First-principles data

Within r2SCAN meta-GGA, HfZr3N4 (Pm-3m, cubic) is found to have an E_form of -1.99 eV/atom.
P2SeS2 (Cm, monoclinic) was studied in optB86b-vdW (remark: doubtful: it includes the strain energy of another functional's geometry), where its E_form equals -0.09 eV/atom.
Within DFT (PBEsol), In8Ga2PNAs8 (C2) is found to have an E_form of -0.14 eV/atom.
Within RPBE, Sn3Ge3Se3Te2S (Amm2, orthorhombic) (remark: doubtful: it includes the strain energy of another functional's geometry) is found to have an E_form of -0.15 eV/atom.
Within r2SCAN+D3(BJ), a two-dimensional crystal of W2Mo2S5Se3 (Cm, monoclinic) (1L nanosheet) is found to have an E_form of -0.80 eV/atom.
BiSb3I12 (R3) was studied in PBE+D3(BJ), where its E_form equals -0.71 eV/atom.
Within r2SCAN+D3(BJ), Li3As (P6/mmm, hexagonal) (remark: doubtful: it includes the strain energy of another functional's geometry) is found to have an E_form of -0.70 eV/atom. When Li3As (P63/mmc) is measured, the formation enthalpy is -340 kJ/mol.
Within r2SCAN+rVV10, Hf3ZrS5Se3 (Pm, monoclinic) (remark: doubtful: it includes the strain energy of another functional's geometry) is found to have an E_form of -1.76 eV/atom.